## monoclinic Y₃CoAu (space group C2/m)
r2SCAN meta-GGA results
Bader volume averaged over Y sites: 19.2 Å3
Bader volume averaged over Co sites: 28.4 Å3
Bader volume averaged over Au sites: 35.1 Å3

## monoclinic BaCu₂F₆ (space group C2/m)
r2SCAN+U results
energy above the hull (EAH): 38 meV per atom
crystallographic density Dx: 4.48 g/cm³

## AuBi2As (space group R3m)
r2SCAN+rVV10 results
ε2^inter(0.5 eV): 107
ε2^inter(0.75 eV): 120
ε2^inter(1 eV): 92
ε2^inter(1.25 eV): 63
ε2^inter(1.5 eV): 43
ε2^inter(2 eV): 28

## orthorhombic Cu₂MoO₄ (space group Fddd)
r2SCAN meta-GGA results
volume per atom: 14.7 A^3/atom

## monoclinic C₁₅H₈ClN₂O₃Re (space group C2/m)
r2SCAN+rVV10 results
nitrogen 2p occupation number per atom: 3.6
band center ε_2p − E_VBM of occupied N states: -5.43 eV
hydrogen 1s occupation number per atom: 0.7
band center ε_1s − E_VBM of occupied H states: -6.15 eV
rhenium 5d occupation number per atom: 5.7
band center ε_5d − E_VBM of occupied Re states: -2.27 eV

## tetragonal BaCu₆P₄ (space group I4/mmm)
r2SCAN meta-GGA results
bare plasma frequency ωpl: 4.42 eV
√⟨v_F²⟩: 5.23 ×10⁵ m/s
ρλ: 13.8 ×10⁻¹⁶ Ω m²
smallest principal plasma frequency: 2.37 eV
maximum plasma energy ħω_p: 5.15 eV
ρ0λ along the best axis: 10.4 ×10⁻¹⁶ Ω m²

## triclinic C₁₃H₁₀O₅ (space group P1̄)
r2SCAN + SOC results
VB spin splitting: 0.00 meV
valence-band spin-splitting coefficient α: 0.00 eV Å
energy separation of the spin-split conduction bands: 0.00 meV
k-linear conduction-band spin-splitting coefficient: 0.00 eV Å

## Ti3FeIr2Ga2Al (space group Amm2)
r2SCAN meta-GGA results
formation energy from the elements: -0.71 eV/atom

## orthorhombic FeNi₂Pd₅ (space group Pbam)
r2SCAN meta-GGA results
Fe 3d contribution to N(EF) in states per eV per Fe atom: 0.30
Ni 3d contribution to N(EF) in states per eV per Ni atom: 0.94
Pd 4d contribution to N(EF) in states per eV per Pd atom: 0.41

## tetragonal Zr₂Ir₉Zn (space group P4/mmm)
r2SCAN meta-GGA results
density of states at the Fermi energy including spin-orbit interaction: 0.86 per eV per atom
atomisation energy per atom including spin-orbit effects: 6.36 eV/atom

## 2H-WS2 (space group P63/mmc)
r2SCAN+rVV10 results
average net Bader charge per W atom: 1.46 e
average net Bader charge per S atom: -0.73 e

## rhombohedral ordered YTe₀.₇₅S₀.₂₅ (space group R3̄m)
r2SCAN+rVV10 results
reflectance trough wavelength: 480 nm
reflectance at the dip minimum: 16 %

## monoclinic K₃Ca₂TaO₆ (space group C2/m)
r2SCAN meta-GGA results
absolute value of eQV_zz/h at the tantalum nucleus: 635 MHz
highest zero-field quadrupole resonance frequency of the Ta nuclei: 136 MHz

## monoclinic Cs₂Na₂PuS₄ (space group C2/m)
HSE06 hybrid DFT results
calculated Eg (direct): 1.94 eV

## tetragonal CrMnCo₂ (space group P4/mmm)
r2SCAN meta-GGA results
volume per atom: 11.4 A^3/atom

## Sc3C4 (space group P4/mnc)
r2SCAN meta-GGA results
remark: metallic, and in good metals electrons carry most of the heat
bulk/shear modulus ratio: 1.56
vl: 8.58 km/s
sound velocity vT (shear mode): 5.04 km/s
average sound velocity: 5.59 km/s
θ_Debye: 725 K
minimum lattice thermal conductivity: 2.0 W m-1 K-1